DFT results

We ran r²SCAN+rVV10 on MoZrPdSe6 in P3m1 and found that its enthalpy of formation is -0.7 eV per atom.

We ran PET-MAD-S 1.6 (machine-learned potential) on ordered Cd0.75Zn0.25S0.75Se0.25 in P4/mmm and found that its enthalpy of formation is -0.7 eV per atom.

When BiFeCu in P4/nmm is calculated with PET-OMat-S (machine-learned potential), the enthalpy of formation is 0.2 eV per atom.

When Al2MgS4 in R-3m is calculated with vdW-DF3-opt2, the enthalpy of formation is -1.3 eV per atom.

We ran PET-OMat-S (machine-learned potential) on Ag3La3Sb4 in I-43d and found that its enthalpy of formation is -0.8 eV per atom.

We ran DFT-HSE06 on NaGdS2 in R-3m (remark: doubtful: it includes the strain energy of another functional's geometry) and found that its enthalpy of formation is -2.0 eV per atom.

When Zr6CBi in R-3 is calculated with DFT (LDA), the enthalpy of formation is -0.4 eV per atom.

When ordered CaIrSi0.75Ge0.25 in R3 is calculated with DFT-HSE06, the enthalpy of formation is -0.7 eV per atom.